Calculated properties

N at the Σ13 (510) symmetric tilt boundary with a [001] tilt axis in bcc tungsten, interstitial, 1.3 solute atoms per nm²
functional: r²SCAN
minimum N-W internuclear distance: 1.93 angstrom
Bader charge of the N solute: -1.53 e
change in grain boundary normal expansion with respect to the clean boundary: 0.04 angstrom